Computed values

LiMgH3 in R3c, +2.25% shear strain between [11-20] and [1-100]; LDA; relative permittivity εr (electronic contribution, averaged over directions): 4.154; orientationally averaged refractive index in the long-wavelength limit: 2.038
AuCu2VSe4 in P-42m, No. 111; PBEsol (remark: doubtful); relative permittivity εr (electronic contribution, averaged over directions): 9.313; average lattice thermal conductivity at 300 K: 3.597 W/m-K; in-plane (⊥ c) lattice thermal conductivity at 300 K: 3.677 W/m-K; c-axis lattice thermal conductivity at 300 K: 3.438 W/m-K; average κL at 300 K (isotopically pure): 3.623 W/m-K; orientationally averaged refractive index in the long-wavelength limit: 3.052
Mg2Zn2S3Se in P3m1, +1% uniaxial strain along [11-20]; r²SCAN+D4; relative permittivity εr (electronic contribution, averaged over directions): 4.736; orientationally averaged refractive index in the long-wavelength limit: 2.176
CsLi2Sb in Amm2, No. 38; PBEsol (remark: doubtful); relative permittivity εr (electronic contribution, averaged over directions): 6.532; orientationally averaged refractive index in the long-wavelength limit: 2.556
Li3Tl2Br5 in C2/m, No. 12; PBEsol; relative permittivity εr (electronic contribution, averaged over directions): 4.160; orientationally averaged refractive index in the long-wavelength limit: 2.040
CaBi2O6 in P-31m, No. 162; PBEsol (remark: doubtful); relative permittivity εr (electronic contribution, averaged over directions): 4.771; orientationally averaged refractive index in the long-wavelength limit: 2.184
Ba2AgP in R-3m; PBEsol (remark: doubtful); relative permittivity εr (electronic contribution, averaged over directions): 11.15; orientationally averaged refractive index in the long-wavelength limit: 3.339
RbK3SeSO6 in P3m1, No. 156; PBEsol; relative permittivity εr (electronic contribution, averaged over directions): 2.615; orientationally averaged refractive index in the long-wavelength limit: 1.617; birefringence Δn (ne − no): -0.047